{"formula": "tetragonal intermetallic MgCuZn2", "sg": "I4/mmm", "xc": "r2SCAN", "density [g/cm³]": 6.321, "mean distance to the nearest neighbour [Å]": 2.702, "lattice constant a [Å]": 3.940, "lattice constant c [Å]": 7.398, "mean distance from the Cu site to its 12 nearest neighbours [Å]": 2.730}